First-principles data

Ca2MgGaN [#123] by r2SCAN meta-GGA => resistivity times mean free path along worst axis 46.3 ×10⁻¹⁶ Ω m²